Simulation summary

* hexagonal B6BrCs3H12S4 (P63mc): r2SCAN hydrostatic bulk modulus 13.1 GPa
* tetragonal Br8In2KNa (I-4m2): r2SCAN+rVV10 electrons per atom (filled shells, K 3p) 6.0, band centre from the valence band top (filled shells, K 3p) -11.57 eV, electrons per atom (filled shells, In 5s) 0.9, band centre from the valence band top (filled shells, In 5s) -5.52 eV, electrons per atom (filled shells, In 5p) 1.4, electrons per atom (filled shells, Br 4p) 5.4
* orthorhombic Ag4Dy3Sn4 (Immm): r2SCAN mean Bader basin volume (Dy) 18.9 Å³, mean Bader basin volume (Ag) 21.4 Å³, mean Bader basin volume (Sn) 27.8 Å³
* BaLaMg2Co (P4/mmm): r2SCAN magnetic moment 0.0 μB per atom
* Ba2Ag3In4Al (P-4m2): r2SCAN states at the Fermi level per eV per atom of its element (Ba 5d) 0.61, states at the Fermi level per eV per atom of its element (Ag 4d) 0.059, states at the Fermi level per eV per atom of its element (In 5s) 0.044, states at the Fermi level per eV per atom of its element (In 5p) 0.62, states at the Fermi level per eV per atom of its element (Al 3p) 0.26
* hexagonal BFe4Tm (P6/mmm): r2SCAN bulk modulus 158 GPa
* triclinic N2OZr2 (P1): r2SCAN electrons per atom (filled shells, Zr 4d) 1.9, band centre from the valence band top (filled shells, Zr 4d) -3.04 eV, electrons per atom (filled shells, O 2p) 4.9, band centre from the valence band top (filled shells, O 2p) -3.79 eV, electrons per atom (filled shells, N 2p) 4.2, band centre from the valence band top (filled shells, N 2p) -1.95 eV
* InTaI6 (C2/m): r2SCAN+rVV10 mean Bader charge (In) 0.77 e, mean Bader charge (Ta) 1.82 e, mean Bader charge (I) -0.43 e
* orthorhombic Fe3Ni4Pd (Pmma): r2SCAN resistivity times mean free path along worst axis 15.2 ×10⁻¹⁶ Ω m², spin polarisation of current 86 %
* cubic Cl3FeMn7O10 (Fm-3m): r2SCAN + spin-orbit coupling orbital moments (spins along a, Fe) 0.015 μB
* dolomite-type C2CaCoO6: r2SCAN+U formation energy -2.0 eV per atom
* triclinic EuFe6O34P8Rb7 (P-1): HSE06 sizes of the largest moments within atomic spheres (Eu) 5.88 μB, sizes of the largest moments within atomic spheres (Fe) 4.03 μB, sizes of the largest moments within atomic spheres (O) 0.10 μB
* orthorhombic CCuTi3 (Cmcm): r2SCAN shear modulus 83.9 GPa, Young's modulus 214 GPa, Poisson ratio 0.28, density 5.38 g/cm³, hydrostatic bulk modulus 158 GPa, universal anisotropy index 0.21
* monoclinic AsO3Sr (Cm): r2SCAN + spin-orbit coupling r2SCAN gap with the coupling 3.56 eV
* Cu2Mg3(PO4)3 (C2/c): HSE06 computed band gap 2.4 eV
* Ca2Cu3Ge2 (C2/m): r2SCAN elastic constant (C11) 130 GPa, elastic constant (C12) 48.2 GPa, elastic constant (C13) 32.6 GPa, elastic constant (C22) 147 GPa, elastic constant (C23) 43.3 GPa, elastic constant (C33) 121 GPa